Within r²SCAN, Cr₄InGeN₂ (space group P6̄m2, no. 187) is found to have a Ge 4s orbital occupancy per atom of 1.4, a Ge 4s-band center vs. EF (occupied states) of -8.90 eV, a Ge 4p orbital occupancy per atom of 2.9, a Ge 4p-band center vs. EF (occupied states) of -3.43 eV, a N 2p orbital occupancy per atom of 4.2 and a N 2p-band center vs. EF (occupied states) of -5.78 eV. C12H12O2S (space group P1) was studied in r2SCAN+rVV10, where its electron DOS effective mass equals 5.9 m0, its CB effective density of states at 300 K equals 3.6e+20 cm⁻³, its splitting between the lowest and second-lowest conduction bands equals 0.28 eV, its mh* equals 8.8 m0, its mdh* equals 10 m0 and its effective DOS Nv (T = 300 K) equals 8.2e+20 cm⁻³.